DFT results

Formula  Space group  Method  Formation energy [eV per atom]
Rb2CoF5  Pmmm  r2SCAN+U  -2.67
AgPd5Sc4  P4/mmm  r²SCAN  -0.80
Mg3NiSi3  C2/m  r²SCAN  -0.22
InNbTa2  P4/mmm  r²SCAN  0.01